Y<sub>2</sub>BiO<sub>2</sub> (space group I4/mmm), Ru<sub>Y</sub>, 1 in 10 by PBEsol+DMFT → max. long-lived d moment (PM state) 1.873 μ_B, maximum short-time (τ = 0) d-shell moment 2.091 μ_B
MnFeAl<sub>2</sub>(1 1 0) surface (space group Cmcm), 8.1 Å film by PBEsol+DMFT → max. long-lived d moment (PM state) 2.927 μ_B, maximum short-time (τ = 0) d-shell moment 3.196 μ_B
MoReS<sub>4</sub> (space group C2/m), atomically thin sheet, 1 layer by PBEsol+DMFT → max. long-lived d moment (PM state) 0.077 μ_B, maximum short-time (τ = 0) d-shell moment 1.731 μ_B, quasiparticle mass enhancement factor m*/m<sub>b</sub> 1.043
ε-FeSi, Li<sub>Si</sub>, 1 in 16 by PBEsol+DMFT → max. long-lived d moment (PM state) 0.760 μ_B, maximum short-time (τ = 0) d-shell moment 1.830 μ_B
NaZr<sub>2</sub>VF<sub>11</sub> (space group C2/m) by PBEsol+DMFT → max. long-lived d moment (PM state) 2.964 μ_B, maximum short-time (τ = 0) d-shell moment 3.005 μ_B
Mn<sub>3</sub>CoSi(0 0 1) surface (space group P2<sub>1</sub>3), 9.0 Å film by PBEsol+DMFT → max. long-lived d moment (PM state) 3.524 μ_B, maximum short-time (τ = 0) d-shell moment 3.679 μ_B
HfTiZnGa (space group I-4m2) by PBEsol+DMFT → max. long-lived d moment (PM state) 0.340 μ_B, maximum short-time (τ = 0) d-shell moment 1.675 μ_B, quasiparticle mass enhancement factor m*/m<sub>b</sub> 1.208
Co<sub>4</sub>ZnGa<sub>3</sub>(10-10) surface (space group R-3m), 3.5 Å film by PBEsol+DMFT → max. long-lived d moment (PM state) 1.228 μ_B, maximum short-time (τ = 0) d-shell moment 1.700 μ_B, quasiparticle mass enhancement factor m*/m<sub>b</sub> 2.745
YRuPO (space group P4/nmm), neutral O vacancy, 32-atom cell by PBEsol+DMFT → max. long-lived d moment (PM state) 0.071 μ_B, maximum short-time (τ = 0) d-shell moment 1.443 μ_B
CoNiCu5 (space group I4mm) by PBEsol+DMFT → max. long-lived d moment (PM state) 1.126 μ_B, maximum short-time (τ = 0) d-shell moment 1.679 μ_B
Fe<sub>4</sub>NiPt<sub>5</sub>Cu<sub>2</sub> (space group I4/mmm) by PBEsol+DMFT → max. long-lived d moment (PM state) 2.536 μ_B, maximum short-time (τ = 0) d-shell moment 2.781 μ_B
Fe<sub>4</sub>Pt<sub>5</sub>Pd (space group P4/mmm) by PBEsol+DMFT → max. long-lived d moment (PM state) 2.698 μ_B, maximum short-time (τ = 0) d-shell moment 2.894 μ_B
Sr<sub>6</sub>RhSb<sub>2</sub> (space group P-62m) by PBEsol+DMFT → max. long-lived d moment (PM state) 0.017 μ_B, maximum short-time (τ = 0) d-shell moment 0.929 μ_B, quasiparticle mass enhancement factor m*/m<sub>b</sub> 1.005
L12 CrPt3 (space group Pm-3m), Bi substituting for Cr, 1 in 8 by PBEsol+DMFT → max. long-lived d moment (PM state) 3.662 μ_B, maximum short-time (τ = 0) d-shell moment 3.872 μ_B
MnFeAl<sub>4</sub>(1 0 1) surface (space group P4/mmm), 5.6 Å film by PBEsol+DMFT → max. long-lived d moment (PM state) 2.916 μ_B, maximum short-time (τ = 0) d-shell moment 3.207 μ_B
Rb2VCl5Br (space group I4mm) by PBEsol+DMFT → max. long-lived d moment (PM state) 1.066 μ_B, maximum short-time (τ = 0) d-shell moment 1.673 μ_B